DFT-r2SCAN gives LaMgCu2Ge2 in P-3m1, No. 164 an elastic stiffness constant C11 of 189 GPa, an elastic stiffness constant C12 of 57.0 GPa, an elastic stiffness constant C13 of 47.7 GPa, an elastic stiffness constant C33 of 135 GPa, an elastic stiffness constant C44 of 51.1 GPa and an elastic stiffness constant C14 of 19.9 GPa.
DFT-r2SCAN predicts that La3IrGa in P-1, No. 2 has an elastic stiffness constant C45 of -2.3 GPa, an elastic stiffness constant C46 of -0.8 GPa and an elastic stiffness constant C56 of -3.8 GPa.
r²SCAN+rVV10 predicts that C11H21O2P in P-1, No. 2 has an elastic stiffness constant C24 of -1.6 GPa, an elastic stiffness constant C25 of -0.9 GPa, an elastic stiffness constant C26 of -1.2 GPa, an elastic stiffness constant C34 of -1.9 GPa, an elastic stiffness constant C35 of -2.3 GPa and an elastic stiffness constant C36 of 1.9 GPa.
DFT-r2SCAN predicts that La2PtSi3 in Fmmm has an elastic stiffness constant C11 of 222 GPa, an elastic stiffness constant C12 of 51.9 GPa, an elastic stiffness constant C13 of 69.4 GPa, an elastic stiffness constant C22 of 150 GPa, an elastic stiffness constant C23 of 48.1 GPa and an elastic stiffness constant C33 of 223 GPa.